Simulation summary

1. thermal ALD of RuAl on Al-terminated RuAl(100) from Ru(tmm)(CO)3, then Al(CH3CH(CH2)CH3)3, doses: 10 Pa for 2 s then 100 Pa for 10 s, with 5 s purges, tmm: trimethylenemethane: a mean-field microkinetic model on optB88-vdW//rev-vdW-DF2 (worse than guessing on published processes) (remark: this model missed its lab check; growth from the precursor alone may be false; the model has no sink for the precursor's carbon, so any that stays limits growth; no growth of RuAl, with solid C favoured; that may be false, as this functional puts deposition too far uphill; the co-reactant alone keeps depositing its own metal) net Al growth per cycle at 100 °C 0.00 atoms/nm², net Ru growth per cycle at 100 °C 0.00 atoms/nm²
2. Al3Ta-on-Al3Ta(110) thermal ALD (Al-terminated starting surface, TaBr5 pulse then AlH(CH3)2 pulse), doses: 10 Pa for 2 s then 100 Pa for 10 s, with 5 s purges: a mean-field microkinetic model on RPBE//rev-vdW-DF2 (worse than guessing on published processes) (remark: this model missed its lab check; saturation is unsure, as dense layers rebuild the surface; the cycles deposit an excess of the co-reactant's metal, off the film's composition; the amount may depend on the film's assumed reach; the co-reactant alone keeps depositing its own metal) net Al growth per cycle at 400 °C 280 atoms/nm², net Ta growth per cycle at 400 °C 17 atoms/nm²